DFT results

With r2SCAN+rVV10, from the optical spectrum, we obtain for In$_{2}$Te (I4/mmm) a Drude plasma energy ħω_p of 5.47 eV.